Task: estimate the HSE06 result for Li2BeTeBr2 (P3m1).
Answer: calculated lowest direct bandgap 3.22 eV